Simulation summary

When the reaction GeH4(g) → GeH3* + H* (dissociative adsorption) at two top atoms that face each other across a trough (bare Si and bare Si) on otherwise H-passivated Si(110) surface (1.25 nm² cell) is calculated with transition-state theory on HSE06-D3(BJ)//r²SCAN+rVV10 (remark: r2SCAN+rVV10 missed its lab check on barriers; a barrierless path may exist; the saddle may be that of another motion), the log10(rate/s⁻¹) per free site from the gas at 1 Torr, 400 °C is 3.7, the log10(rate/s⁻¹) per free site from the gas at 1 Torr, 600 °C is 3.5, the log10(rate/s⁻¹) per free site from the gas at 1 Torr, 800 °C is 3.5 and the log10(rate/s⁻¹) per free site from the gas at 1 Torr, 1000 °C is 3.4.